Computed values

(101)-oriented alpha-cristobalite SiO₂ with a silanol number of 4.9 OH/nm2 (all single silanols), reaction O-H* + Si2Cl6 + NH3 → O-Si(SiCl3)Cl2* + NH3·HCl (first ligand exchange; SiCl3 = trichlorosilyl), 1.63 nm² cell | r2SCAN+rVV10 (remark: the saddle covers only part of the step) | ZPE contribution to Ea (from the adsorbed state) -0.03 eV | zero-point energy correction to the transition-state energy relative to the separated reactants 0.07 eV
bare (101̄0) surface of β-Si₃N₄, etch step CH2F2(g) → CH2F (on 1 N) + F (on 1 Si), with the surface's N-Si parted (CH2F2 breaking its C-F bond), 1.32 nm² cell | r2SCAN+rVV10 | zero-point correction to the activation barrier (from the start of the path) -0.03 eV | ZPE correction to the transition-state energy relative to the separated reactants 0.00 eV | zero-point energy correction to the reaction energy relative to the separated reactants 0.06 eV